Computed values

r2SCAN run on MgBe4Au3 (R3), neutral Mg vacancy, 32-atom cell finished: density of states within about 0.4 eV of the Fermi level = 0.222 states/eV per atom
HSE06 run on HfSiC2, (11-20)-oriented film, thickness: approx. 10 Å, indexing: ordered cell finished: ionization potential = 4.03 eV